compound, symmetry, system, method, remark, result
clean α-Al2O3(0001) surface, -, "O atom (bonded to C and Al, and to Al of the surface) of intact adsorbed AlMe2(OiPr), coverage 0.73 per nm²", r2SCAN ΔSCF on r2SCAN+rVV10 geometries, "not checked against measurements; at best metastable, as a reacted form is lower", core-level O 1s binding-energy shift (relative to O bonded to C and Al in gaseous AlMe2(OiPr)) 0.62 eV; initial-state part of the O 1s shift (relative to O bonded to C and Al in gaseous AlMe2(OiPr)) 1.53 eV; final-state (screening) part of the O 1s shift (relative to O bonded to C and Al in gaseous AlMe2(OiPr)) -0.91 eV
underdense amorphous InGaZnO4 of density 5.24 g/cm³, -, "O atom (neighbours Zn at 1.92 Å (which has 3 O), Zn at 1.94 Å (4 O), In at 2.08 Å (5 O); 2.77 Å from the defect) at interstitial H (charge -1; as H on metal; nearest metals Zn at 1.8 Å, In at 1.9 Å, In at 2.8 Å, Ga at 2.8 Å and In at 3.1 Å)", HSE06 ΔSCF on r2SCAN geometries, "not checked against measurements; a learned potential made the glass; usually not the lowest form at this charge; without the cell's charged background, about 0.2 eV higher per unit of positive charge", core-level O 1s binding-energy shift (relative to its element's mean in the defect-free film) -0.80 eV
monoclinic HfO2, P21/c, "N on O's site next to a vacancy of O, charge +3, on the O site with 3 Hf at 2.04 to 2.14 Å, atom: O with 1 N at 1.53 Å and 2 Hf at 2.06 to 2.17 Å, 1.5 Å from the defect", HSE06 ΔSCF on r2SCAN geometries, such values missed their lab check, core-level O 1s binding-energy shift (relative to the same site in the perfect crystal) 2.13 eV; core-level O 1s binding-energy shift (relative to the mean over O's sites in the perfect crystal) 1.87 eV
alpha-quartz SiO2, "P3221, No. 154", "complex formed by a vacant oxygen site and a tin substitutional on silicon, charge +2, atom: O with 3 Si at 1.77 to 1.84 Å, 1.8 Å from the defect", HSE06 ΔSCF on r2SCAN geometries, such values missed their lab check; an unsure alignment, core-level O 1s binding-energy shift (relative to the perfect crystal) 3.44 eV
TiN(001)/monoclinic HfO2(010)/TiN(001) capacitor with excess oxygen (3.7 atoms/nm²), -, O atom (bonded to 4 Hf at 2.05 to 2.22 Å; 2.6 Å from the defect's centre; 4.5 Å into the monoclinic HfO2(010) from the electrode's outer plane) at interstitial O (2.0 Å into the monoclinic HfO2(010) from the electrode's outer plane) in a stack, LAK ΔSCF on r2SCAN geometries, atoms' shifts narrowly missed their lab check; one small model of the interface; includes a wider rearrangement of the stack; the shift's zero is unsure by a few tenths of an eV, core-level O 1s binding-energy shift (relative to the mean line 3 to 5.5 Å from the metal in the monoclinic HfO2(010) without the defect) 0.43 eV
bare Ru(0001), -, "O atom (bonded to H and C) of intact adsorbed EtCOOH, coverage 0.99 per nm²", r2SCAN ΔSCF on r2SCAN+rVV10 geometries, not checked against measurements, "core-level O 1s binding-energy shift (relative to O bonded to H and C in gaseous EtCOOH, after adding the adsorbate-free surface's work function) -1.75 eV; initial-state part of the O 1s shift (relative to O bonded to H and C in gaseous EtCOOH, after adding the adsorbate-free surface's work function) 1.32 eV; final-state (screening) part of the O 1s shift (relative to O bonded to H and C in gaseous EtCOOH, after adding the adsorbate-free surface's work function) -3.07 eV"
Ga2O3 in the amorphous state, -, "O atom (neighbours Ga at 1.82 Å (which has 4 O), Ga at 1.90 Å (5 O), Ga at 1.97 Å (5 O)), defect-free, quenched sample 3", LAK ΔSCF on r2SCAN geometries, not checked against measurements; a learned potential made the glass, core-level O 1s binding-energy shift (relative to its element's mean in the defect-free film) -0.27 eV
a-In–Ga–Zn–O with cation ratio In:Ga:Zn = 1:3:6, -, "O atom (neighbours Ga at 1.84 Å (which has 4 O), Ga at 1.88 Å (4 O), Zn at 1.98 Å (4 O); 3.63 Å from the defect) at an O vacancy (charge 0; the missing O was bonded to 2 Ga and 1 Zn; nearest metals Ga at 1.3 Å, Ga at 1.3 Å, Zn at 3.0 Å, Zn at 3.0 Å and Zn at 3.5 Å)", LAK ΔSCF on r2SCAN geometries, not checked against measurements; a learned potential made the glass; includes a lasting rearrangement of the glass, core-level O 1s binding-energy shift (relative to its element's mean in the defect-free film) 0.03 eV
GeO2 on Ge(001), -, O atom (bonded to 1 H at 0.96 Å and 1 Ge at 1.74 Å with an angle of 116°; 4.9 Å into the amorphous GeO2 from the interface) in a stack, HSE06 ΔSCF, atoms' shifts narrowly missed their lab check; one small model of the interface, core-level O 1s binding-energy shift (relative to the mean line inside the amorphous GeO2) 0.52 eV